Calculated properties

r2SCAN meta-GGA run on Cu1 Ga2 Sc1 (P4/mmm, No. 123) finished: electronic DOS in a window of about ±0.4 eV centered on the Fermi energy = 0.462 states/eV per atom
r2SCAN meta-GGA run on Ge1 Ni2 Rh1 Sc3 Si2 (Pm, No. 6) finished: electronic DOS in a window of about ±0.4 eV centered on the Fermi energy = 0.478 states/eV per atom, mixing energy relative to Sc₃RhNi₂Ge₃ and Sc₃RhNi₂Si₃ in the Amm2 structure = -11.92 meV atom⁻¹
BEEF-vdW run on Cu1 Ga1 Pd2 Sc4 (R-3m, No. 166), Al(Ga), substitution level 1/4 finished: electronic DOS in a window of about ±0.4 eV centered on the Fermi energy = 0.765 states/eV per atom
r2SCAN meta-GGA run on Ag1 Ti1 Zn6 (P4/mmm, No. 123), Al(Zn) (next to 2 Ag, 2 Ti and 8 Zn), substitution level 1/24 finished: electronic DOS in a window of about ±0.4 eV centered on the Fermi energy = 0.347 states/eV per atom